{"compound": "O vacancy near the SiO2/Al0.25Ga0.75N interface, polar faces of Al0.25Ga0.75N", "system": "1.4 Å into the amorphous SiO2 from interface 1, the metal face, (0001), of Al0.25Ga0.75N against SiO2, at a site bonded to 1 Ga + 2 Si", "method": "HSE06", "remark": "one site in one model; one charge is only metastable; includes a wider rearrangement of the stack; not converged with the cell's size; this method missed its lab check", "vertical transition level relative to the valence band maximum of Al0.25Ga0.75N, q = -1 → 0 [eV]": 2.51, "E_relax after vertical transition (-1 → 0) [eV]": 1.25, "configuration-coordinate difference ΔQ between the 0 and -1 charge states [amu^½ Å]": 4.3}